Calculated properties

HSE06 gives L21 Fe2TaAl a theoretical SOC-corrected band gap of 1.57 eV. r2SCAN gives the (211) surface plane of Sb2 Ti1 [#140] an electron work function of 4.42 eV. PBEsol predicts that Al2 Mg1 O24 Si10 [#1] has a crystal density of 1.53 g/cm3 and an E_hull (compound itself excluded from the hull) of 81 meV atom⁻¹. r2SCAN predicts that Ba3 Ga1 N3 [#176] has a theoretical band gap Eg of 0.63 eV. r2SCAN+rVV10 gives Bi1 Zr2 [#139] a crystal density of 9.19 g/cm3, an E_hull (compound itself excluded from the hull) of -19 meV atom⁻¹, an E_coh of 5.28 eV per atom and a DOS at EF of 0.63 per eV per atom. r2SCAN gives the (110) surface plane of cubic SrTaO3 a surface energy γ of 1.31 J m⁻². GW (G₀W₀@r2SCAN) predicts that Hg1 Na2 Te1 [#225] (start: r²SCAN) has a theoretical band gap Eg of 1.70 eV. r2SCAN predicts that Al1 Cd1 Ga1 P4 Si1 [#82] has a bulk modulus K of 86 GPa.